Simulation summary

1. second intermediate in the cleavage of the Zr–O bond of the ZrO2 cluster model Zr(OH)3-OZr(OH)3 by HF2⁻ in aqueous solution, 3 further explicit waters, etchant at 1 mol/L, a path on which the metal first binds the new group; at this point: with the bond whole and a new group other than water on the metal: ωB97M-V/SMD//B3LYP-D4 Zr-O Wiberg bond order (bond to the leaving group) 0.40
2. first transition state in cleaving the Zr-O bond of a Zr(OH)3-OZr(OH)3 cluster (model of ZrO2) with H2O2 in water, keeping the O-O bond of H2O2, 3 further explicit waters, etchant at 1 mol/L, a path on which the metal first binds the new group; at this point: Zr-O forms: ωB97M-V/SMD//B3LYP-D4 Zr-O Wiberg bond order (bond to the leaving group) 0.45
3. 2nd TS for Zr-O cleavage with HF2⁻(aq) as the etching species and the Zr(OH)3-OZr(OH)3 cluster standing in for ZrO2, 2 further explicit waters, etchant at 1 mol/L, a path on which the metal first binds the new group; at this point: Zr-F forms: ωB97M-V/SMD//B3LYP-D4 Zr-O Wiberg bond order (bond to the leaving group) 1.04, intrinsic atomic orbital charge on the central Zr 1.77 e, intrinsic atomic orbital charge on the leaving O -0.84 e, Zr-F Wiberg bond order (forming bond) 0.06